Computed values

crystal	symmetry	functional	mean combined spin moment of each Co atom and the polarization it induces [μB]
La₂CoGe	P2₁/m	r²SCAN	0.95